Simulation summary

Task: estimate the HSE06-D3(BJ)//r2SCAN+rVV10 result for the reaction O-SiMe3* + HfCl4 → O-HfCl3* + SiMe3Cl (inhibitor's displacement; following O-H* + SiMe3(NMe2) → O-SiMe3* + HNMe2; the grafted Si is bonded to one O of the surface) on α-cristobalite SiO2(101) terminated by 4.9 non-geminal single silanol groups per nm² (1.63 nm² cell) (remark: not checked against measurements).
Answer: activation barrier (from the adsorbed state) 2.09 eV, transition-state energy (relative to the separated reactants) 0.90 eV, reverse barrier (from the adsorbed products) 1.64 eV and overall barrier (largest rise from any state to a later one, desorption included) 2.09 eV

Q: What does rev-vdW-DF2//r2SCAN+rVV10 give for the etch step (*Si)2(*SiCl)SiCl + MeOH(g) → (*Si)2(*SiCl)Si(OCH3) + HCl(g) (MeOH replacing Cl) on Cl/Si(100)-(2×1) with Cl-Si-Si-Cl dimers (1.18 nm² cell) (remark: r2SCAN+rVV10 missed its lab check on barriers)?
A: The activation barrier (from the adsorbed state) is 0.51 eV, the transition-state energy (relative to the separated reactants) is 0.32 eV, the reverse barrier (from the adsorbed products) is 0.28 eV and the overall barrier (largest rise from any state to a later one, desorption included) is 0.51 eV.